| formula | symmetry | theory | result | lab value |
|---|---|---|---|---|
| KTlSc4Te8 | R3m | DFT-PBEsol | density 5.10 g/cm^3; signed distance to the hull of all other phases (positive above) 50 meV atom⁻¹; N(E_F) 0.22 per eV per atom | - |
| Zr4Mo3Re3Tc2 | R-3m | DFT-r2SCAN | cell volume per atom 17.6 Å^3/atom | - |
| Li2VTe2 | R-3m | HSE06+D3 | theoretical E_g^dir 2.54 eV; density 5.13 g/cm^3; signed distance to the hull of all other phases (positive above) 78 meV atom⁻¹ | - |
| dicalcium silicide | P6_3/mmc | HSE06+D3 | theoretical E_g^dir 0.89 eV; density 2.01 g/cm^3; signed distance to the hull of all other phases (positive above) 576 meV atom⁻¹ | Ca2Si (PbCl2 type, Pnma): density = 2.17 g/cm³; Ca2Si (Pnma): band gap = 0.9 eV (298 K, from conductivity slope or optical absorption edge, not stated which) |